{"compound": "YNi2B2C", "space_group": "I4/mmm", "system": "Cu substituting for Ni, 10% Cu", "method": "GGA-PBE", "density of states within about 0.4 eV of the Fermi energy [states/eV per atom]": 0.434}
{"compound": "face-centered cubic Au", "method": "BLYP", "remark": "doubtful: the k-mesh, or the interpolation on it, may be too coarse", "density of states within about 0.4 eV of the Fermi energy [states/eV per atom]": 0.260}
{"compound": "Si6C5Ge", "space_group": "P1", "method": "GGA-PBE", "density of states within about 0.4 eV of the Fermi energy [states/eV per atom]": 0.085}
{"compound": "ordered Sn0.375Si0.125Ge0.5", "space_group": "P3m1", "system": "Va_Sn^0 (site 1 of 3), 32-atom cell", "method": "LDA", "density of states within about 0.4 eV of the Fermi energy [states/eV per atom]": 0.240}